| Compound | Symmetry | observed | Method | Result |
|---|---|---|---|---|
| FeMn3Si4 | R3 | - | DFT (r2SCAN) | magnetic moment 0.90 μB per atom |
| Ga2CuAsS2 | I-4m2 | - | hybrid DFT (HSE06) | calculated electronic band gap 1.17 eV |
| (101)-oriented C18H10O3NSF5 surface | P21 | - | r²SCAN+rVV10 | surface energy σ 0.14 J/m2 |
| ordered Ga0.25Al0.75As | P-43m | Ga0.25Al0.75As (alloy, F-43m): band gap 2.0 eV (300 K, indirect, Schottky barrier photoresponse) | hybrid DFT (HSE06) | calculated electronic band gap 1.90 eV |
| RaSiN2 | Cmce | - | DFT (r2SCAN) | volume per atom 16.2 Å3/atom |
| RhScTe | F-43m | - | r²SCAN+rVV10 | mass per unit volume 7.48 g cm⁻³; energy relative to competing phases -80 meV/atom; E_coh 5.38 eV atom⁻¹ |
| Lu2HgTe4 | Fd-3m | - | r²SCAN0 | calculated Eg^dir 0.72 eV; mass per unit volume 7.36 g cm⁻³; energy relative to competing phases 13 meV/atom |
| AlYGd | Pnma | - | DFT (r2SCAN) | shear modulus G 25.1 GPa; modulus of elasticity in tension 65 GPa |